Simulation summary

amorphous Si2N2O with 1.7 NH2, 3.4 OH and 3.4 NH per nm², etch step (*NH)(*O)Si(OH)2 + H2O(g) → (*NH)Si(OH)3 + *OH (H2O breaking the Si-O back bond; once the site has reacted with 1 H2O), at the Si that starts bonded to O at 1.62, O at 1.63, O at 1.66 and N at 1.71 Å, whose 1.66 Å bond breaks, 1.18 nm² cell by r2SCAN+rVV10 (remark: its edge-sharing tetrahedra may be unusually reactive; one patch of a glass that a learned potential made; one site of one small amorphous model; the surface is metastable, as it has a lower form) => length of the new Si-O bond in the product 1.64 Å, length of the new O-H bond in the product 0.97 Å